First-principles data

Crystal, System, Theory, Remark, Result
[Hf(C₂H₄NO₂)(OH)₄]⁻(aq), "distorted octahedral, singlet, ligand bound by 1 amine N and 1 carboxyl O; ligand, in any protonation state: glycinate", B3LYP-D4/C-PCM with no outer waters, -, length of the O–H bond to the most positive H atom 0.967 angstrom; zero point energy E_ZP 307.4 kJ mol⁻¹; number of atoms directly bonded to the hafnium atom 6
amorphous indium gallium oxide (1:2 In:Ga) with one O replaced by N, where the host O had one 1.83 Å bond to Ga and two bonds to In of 2.06 and 2.15 Å, DFT-r2SCAN, "a learned potential made the glass; not checked against measurements, and a related check on crystals missed; one site in one model", trap level E_t − E_v (-/+) 1.10 eV
Si dangling bond with three O back bonds near the interface of SiO₂ on 4H-SiC{0001} polar faces, "4.6 Å into the amorphous SiO2 from interface 1, the Si face, (0001), of 4H-SiC against SiO2, total charge 0, reaction: Si-H + NH3 → Si-NH2 + H2", HISS, one path at one site in one model; an end point may not be fully relaxed; the path dips below its start; not checked against measurements, E_rel of the initial state (ref. charge-neutral passivated site alone and free NH₃) 0.11 eV
a-HfO₂ with a surface OH coverage of 6.7 per nm², "HfCl4 adsorbed on a full inhibitor layer of bis(dimethylamino)dimethylsilane (bound by SiMe2(NMe2)2 + H* → SiC4H12N* + C2H7N; 1.7 per nm²), 1.19 nm² supercell, gas pressure 10 Pa", transition-state theory on rev-vdW-DF2//r2SCAN+rVV10, not checked against measurements; one patch of a glass that a learned potential made; with estimated vibrations, "common logarithm of the fraction of sites occupied by the intact molecule at equilibrium at 250 °C, disregarding reactions 0.0"
single gas-phase pair of neutral O and La atoms, "CM-frame energies, classical scattering off the repulsive wall of the lowest electronic state found", scalar-relativistic r2SCAN, not checked against measurements, σ_MT(E = 100 eV) 2.98 Å²; σ_MT(E = 300 eV) 1.89 Å²; σ_MT(E = 1000 eV) 0.931 Å²
a-SiO₂ with a surface OH coverage of 4.1 per nm², "reaction O-H* + RuO4 → O-RuO3(OH)* at a full inhibitor layer of HCOOH (bound by HCOOH + OH* → CHO2* + H2O; 4.1 per nm²), less one molecule per cell,, 1.45 nm² supercell, gas pressure 10 Pa", transition-state theory on r2SCAN+rVV10, "not checked against measurements; one patch of a glass that a learned potential made; the product can fall back, so it assumes a further step that takes 1 s; the slab has a lower form; with estimated vibrations", "base-10 logarithm of the per-site net rate in s⁻¹ at 150 °C, assuming no competing reactions -22.2; base-10 logarithm of the per-site net rate in s⁻¹ at 250 °C, assuming no competing reactions -20.3; base-10 logarithm of the per-site net rate in s⁻¹ at 350 °C, assuming no competing reactions -18.9"
the gas-phase oxidative addition CoCp(CO) + SiH2Cl2 → Co(SiH2Cl)CpCl(CO), -, ωB97X-D3(BJ), -, first reactant's Hirshfeld charge on cobalt 0.15 e; length of the silicon–chlorine bond that reacts in the second reactant 2.04 angstrom; Mayer's bond order for the reacting silicon-chlorine bond in the second-listed reactant 1.18; Si Hirshfeld charge (reactant 2) 0.35 e
CCCHCHCHO(ads) → CCCHCCHO(ads) + H(ads) on the Cu(111) surface, -, rev-vdW-DF2, not checked against measurements, Δ_rE for separately adsorbed species 0.36 eV